Computed values

PET-OMat-S (machine-learned potential) predicts that a neutral N vacancy in TaW2N3 (space group R32) (24-atom cell, from the pure elements) has a formation energy of 1.59 eV.
DFT-PBEsol gives a neutral native Eu interstitial (Eu_{i}) in EuSn3 (space group P4/mmm) (in the europium-rich limit, using a cell of 32 atoms) a formation energy of 0.98 eV.
PET-OMat-S (machine-learned potential) gives a neutral Hf vacancy (site 1 of 2) in Hf4ZrN5 (space group C2/m) (30-atom cell, from the pure elements) a formation energy of 2.01 eV.
DFT-PBEsol predicts that a neutral Si vacancy (site 3 of 8) in GeSi2 (space group P3m1) (36-atom cell, Si-rich) has a formation energy of 2.54 eV.
DFT-PBE predicts that a neutral Cu vacancy in delafossite CuRhO2 (space group R-3m) (28-atom cell, from the pure elements) has a formation energy of 0.60 eV.
DFT-r2SCAN gives a neutral native Ni interstitial (Ni_{i}) in Co4NiSi10 (space group C2/m) (45-atom supercell, elemental reference states) (remark: doubtful: it includes the strain energy of another functional's geometry) a formation energy of 0.05 eV.
PBE+D3 predicts that a neutral S-on-Se antisite (SSe) (site 2 of 3) in Ga4Se3S (space group P3m1) (in-plane strain: +2% biaxial, plane: (0001), cell size: 32 atoms, μ_i = μ_i(pure element)) (remark: doubtful: it includes the strain energy of another functional's geometry) has a formation energy of -0.26 eV.
PET-MAD-S 1.6 (machine-learned potential) gives a neutral vacancy on the Ga sublattice (VGa) in YGa2 (space group P6/mmm) (in the gallium-rich limit, using a cell of 24 atoms) a formation energy of 1.52 eV.
rSCAN predicts that a neutral vacancy on the Os sublattice (VOs) in RuB2-type OsB2 (in the osmium-rich limit, using a cell of 24 atoms) (remark: doubtful: it includes the strain energy of another functional's geometry) has a formation energy of 3.32 eV.
PBEsol+D3(BJ) predicts that a neutral Li interstitial (Li_{i}) in InGaPSb (space group Pmm2) (32-atom supercell, elemental reference states) (remark: doubtful: it includes the strain energy of another functional's geometry) has a formation energy of -0.54 eV.
MACE-MPA-0 (machine-learned potential) predicts that a neutral vacancy on the Fe sublattice (VFe) in Fe2B (space group I4/mcm) (in the boron-rich limit, using a cell of 24 atoms) has a formation energy of 1.54 eV.
DFT-PBE gives a neutral vacancy on the O sublattice (VO) (next to 1 Nb) in orthorhombic perovskite RbNbO3 (30-atom supercell, elemental reference states) (remark: doubtful: it includes the strain energy of another functional's geometry) a formation energy of 4.86 eV.